ErRuAuSn [I-4m2, no. 119] by DFT (PBEsol) (remark: doubtful: the cell and its end members may not have kept one structure) => ΔE_mix vs. Fm-3m ErAu2Sn and Fm-3m ErRu2Sn 179.1 meV per atom